## RuCp2 adsorbed on β-Si3N4(0001) with 6.0 F and 6.0 NH per nm², molecular adsorption, coverage 0.67 nm⁻²
r2SCAN+rVV10 results
remark: not checked against measurements
adsorption energy E_ads (negative = exothermic): -0.54 eV

## (101) face of alpha-cristobalite SiO₂ carrying 4.9 hydroxyls per square nanometre as single silanols, surface O atom (bonded to H and Si, and to In of the adsorbate; level with the adsorbate-free surface's top heavy atom) beside the adsorbed product of the step O-InMe2* + H2O → O-InMe(OH)* + CH4 (earlier: InMe3 binds at O-H and loses Me as CH4), θ = 0.61 nm⁻²
r2SCAN on r2SCAN+rVV10 geometries results
remark: the product may have lower forms
ground-state partial charge on O from Bader analysis: -1.46 e
atoms-in-molecules (AIM) charge on O with the core vacancy present and its charge counted: -0.91 e

## InGaZnO₄ (P2/m), pair made of a substitutional N impurity at the O site and a substitutional N impurity at the O site (N_O–N_O), Ga and Zn ordered in rows, charge +3, spin 1/2, on the O site with 2 Ga and 2 Zn at a mean 1.99 Å and the O site with 1 Ga and 3 In at a mean 2.15 Å, about Cs symmetry, nucleus: N with 1 N at 1.18 Å and 1 Ga at 1.98 Å, part of the defect, 1.18 Å from the atom with the most spin
HSE06 hybrid DFT results
a_iso(¹⁴N): 3.17 MHz
b(¹⁴N) in A∥ = a + 2b: 16.8 MHz
¹⁴N NQCC: 4.03 MHz
asymmetry parameter η: 0.12
integrated spin magnetization in the atom's Voronoi volume: 0.284 electrons
s-orbital spin population in the atom's PAW sphere: 0.004 electrons

## Si (Fd3̄m), interstitial Zn at the 90° Shockley partial, Burgers vector 1/6⟨112⟩, line along ⟨110⟩, glide plane (111), core structure: glide set, with the double-period reconstruction, one defect per 15.4 Å of line
HSE06 on r2SCAN geometries results
remark: the same calculation in r2SCAN missed its lab check
defect–dislocation interaction energy at EF = Eg/2 above the VBM, attraction counted as positive, charge 0 at the core and +1 in bulk: 1.12 eV
defect–dislocation interaction energy at defect charge q = +1, with attraction counted as positive: 0.84 eV
defect–dislocation interaction energy at defect charge q = 0, with attraction counted as positive: 1.29 eV

## molybdenite (MoS₂) (P6₃/mmc), substitutional Zr impurity at the Mo site (Zr_Mo), dopant-favourable growth limit, (Δμ_Zr, Δμ_Mo) = (-2.75, -0.32) eV with respect to the elements
r2SCAN+rVV10 with HSE06 band edges results
remark: not checked against measurements
formation energy in the 0 charge state with the Fermi level at the valence band maximum: 1.62 eV
formation energy in the -1 charge state with the Fermi level at the valence band maximum: 1.99 eV
formation energy in the -2 charge state with the Fermi level at the valence band maximum: 2.79 eV
formation energy with the Fermi level at midgap: 1.25 eV

## thermal atomic layer deposition of Mo on Mo(110) from Mo(C₆H₆)₂ and O₂, with Mo(C₆H₆)₂ dosed first, doses: 10 Pa for 2 s then 100 Pa for 10 s, with 5 s purges
a mean-field microkinetic model on RPBE//rev-vdW-DF2 (worse than guessing on published processes) results
remark: this model missed its lab check; the model has no sink for the precursor's carbon, so any that stays limits growth; no sign that the precursor is stable; saturation is unsure, as dense layers rebuild the surface
maximum deposition temperature within the ALD window, scanned from 50 to 400 °C: 250 °C

## a-InGaZnO (In:Ga:Zn = 1:2:1), In atom (bonded to 6 O; 2.94 Å from the defect) at interstitial H (charge +1; as a hydroxyl; nearest metals Ga at 2.4 Å, In at 2.6 Å, In at 2.7 Å, In at 2.9 Å and In at 3.0 Å)
HSE06 on r2SCAN geometries results
remark: such values missed their lab check, which had only other elements; a learned potential made the glass
¹¹⁵In C_Q: -120 MHz

## hydrogen interstitial defect in a-In-Zn-O, In/Zn = 1/5
DD-PBE0 results
remark: a learned potential made the glass; not checked against measurements; leaves out levels buried in the valence band; some of its traps are shallow in r2SCAN, and may ionise in a larger cell
standard deviation over sites of the filled Kohn-Sham defect level (charge -1, as a hydroxyl beside two trapped electrons): 0.39 eV

## Ge(110) with adsorbed H covering the rest of the surface, band of the Ge-H stretch of GeH bonded to three Ge (one mode per cell) at the reacting site after the step GeH3* → GeH* + H2(g) (at two bonded surface atoms (Ge-GeH3 and Ge-H)), A_cell = 1.4 nm²
rev-vdW-DF2 results
remark: the product may have lower forms
mean bond distance of the stretching bonds: 1.555 angstrom

## the gas-phase reaction MoCpMe(CO)3 + H2 → MoHMe(CO)3 + CpH
transition-state theory on ωB97M(2)//PBE0-D3(BJ) results
remark: not checked against measurements; the saddle lies below the separated products; oxidative addition wasn't searched
lg(k′/s⁻¹) at 200 °C and 100 Pa coreactant partial pressure, pseudo-first-order: -24.1
lg(k′/s⁻¹) at 300 °C and 100 Pa coreactant partial pressure, pseudo-first-order: -19.1
lg(k′/s⁻¹) at 400 °C and 100 Pa coreactant partial pressure, pseudo-first-order: -15.6

## α-Al2O3 (R-3c), interstitial Mg, with the pure elements as reservoirs
HSE06 hybrid DFT results
remark: a lower state may be missing; not checked against measurements
formation energy with the Fermi level at midgap: 2.42 eV
energetically most favorable charge state, Fermi level halfway between VBM and CBM: 2 e
formation energy in the +2 charge state with the Fermi level at the valence band maximum: -5.69 eV
formation energy in the +1 charge state with the Fermi level at the valence band maximum: 2.01 eV
formation energy in the 0 charge state with the Fermi level at the valence band maximum: 9.81 eV

## aqueous reaction of HF with Si(NH₂)₂(OH)–NHSiH₃ (a molecular model of silicon nitride) to cleave the Si–N linkage, extra explicit waters: 3, etchant: 1 M, mechanism: associative, path: alternative to the lowest found
r2SCAN-D4/SMD//B3LYP-D4 results
remark: this method missed its lab check; ωB97M-V's Si-N barriers are far below those from measured etch rates
ΔG‡ at 25 °C (maximum rise in G from the reactants or any prior minimum): 43.0 kJ mol⁻¹